First-principles data

Calculations on the (100) AuCo2Zr2 surface in P4/mbm (3.4 Å thick) with DFT-HSE06 (remark: doubtful: it includes the strain energy of another functional's geometry) yield a γ_surf of 1.3 J/m2.
Calculations on the (010) surface of SnGeSeTe in Cc (4.2 Å film) with DFT-HSE06 (remark: doubtful: it includes the strain energy of another functional's geometry) yield a γ_surf of 0.1 J/m2.
With HSEsol, we obtain for the (010) surface of Pd2Se3 in Pbcn (13.0 Å film) (remark: doubtful: it includes the strain energy of another functional's geometry) a γ_surf of 0.6 J/m2.
Calculations on the (100) PtSn4 surface in P4/nbm (9.7 Å thick) with PET-OMAD-S (machine-learned potential) yield a γ_surf of 0.8 J/m2.
With PET-OMat-S (machine-learned potential), we obtain for the (110) Co4NbTi5 surface in P4/mmm (4.2 Å thick) a γ_surf of 1.7 J/m2.
Calculations on the (0001) Au2CuZn4 surface in R-3m (6.8 Å thick) with HSEsol (remark: doubtful: it includes the strain energy of another functional's geometry) yield a γ_surf of 1.0 J/m2.
With PET-MAD-S 1.6 (machine-learned potential), we obtain for the (001) CuZr8 surface in I4/mmm (4.2 Å thick) a γ_surf of 1.5 J/m2.
With DFT-r2SCAN, we obtain for the (010) Ba7OSb4 surface in C2/m (8.5 Å thick) a γ_surf of 0.5 J/m2.
Calculations on the (110) Cr3VW2 surface in P4/mmm (4.2 Å thick) with DFT-PBEsol yield a γ_surf of 3.4 J/m2.
With BEEF-vdW, we obtain for the (001) surface of Ta2RuPt in C2/m (14.5 Å film) (remark: doubtful: it includes the strain energy of another functional's geometry) a γ_surf of 2.4 J/m2.
With DFT-HSE06, we obtain for the (11-20) surface of AuAg4In in P3m1 (4.4 Å film) (remark: doubtful: it includes the strain energy of another functional's geometry) a γ_surf of 0.8 J/m2.
With DFT (LDA), we obtain for the (110) surface of Mn2FeAs in F-43m (4.0 Å film) (remark: doubtful: it includes the strain energy of another functional's geometry) a γ_surf of 2.2 J/m2.
With DFT-r2SCAN, we obtain for the (100) surface of Ta2Al3 in Fdd2 (4.6 Å film) a γ_surf of 1.8 J/m2.
With WC, we obtain for the (100) AlAsGa3P3 surface in Pmm2 (9.7 Å thick) (remark: doubtful: it includes the strain energy of another functional's geometry) a γ_surf of 0.9 J/m2.
With DFT-r2SCAN, we obtain for the (001) AuBa8In2 surface in C2/m (7.6 Å thick) a γ_surf of 0.5 J/m2.
With DFT (LDA), we obtain for the (010) CoNiZr2 surface in P21/m (6.0 Å thick) (remark: doubtful: it includes the strain energy of another functional's geometry) a γ_surf of 2.3 J/m2.
With DFT-r2SCAN, we obtain for the (110) Ru2Ti3 surface in P4/mmm (4.3 Å thick) a γ_surf of 2.3 J/m2.
Calculations on the (110) C3N2Zr8 surface in C2/m (16.7 Å thick) with DFT-HSE06 (remark: doubtful: it includes the strain energy of another functional's geometry) yield a γ_surf of 2.2 J/m2.
Calculations on the (100) surface of Rb2GeClBr3 in Immm (10.3 Å film) with PET-OMat-S (machine-learned potential) yield a γ_surf of 0.1 J/m2.
Calculations on the (110) Mo4PtTa5 surface in P4/mmm (6.8 Å thick) with r²SCAN+SOC (remark: doubtful: it includes the strain energy of another functional's geometry) yield a γ_surf of 2.8 J/m2.
Calculations on the (100) BCr surface in Cmcm (5.8 Å thick) with DFT (LDA) (remark: doubtful: it includes the strain energy of another functional's geometry) yield a γ_surf of 4.9 J/m2.
With DFT-r2SCAN, we obtain for the (100) InLa3Sn3 surface in C2/m (11.4 Å thick) a γ_surf of 0.7 J/m2.
Calculations on the (110) surface of Cs2TiF6 in Fm-3m (6.4 Å film) with optB88-vdW (remark: doubtful: it includes the strain energy of another functional's geometry) yield a γ_surf of 0.3 J/m2.
With PET-OMAD-S (machine-learned potential), we obtain for the (001) AgPd6Zn2 surface in Fmmm (12.0 Å thick) a γ_surf of 1.7 J/m2.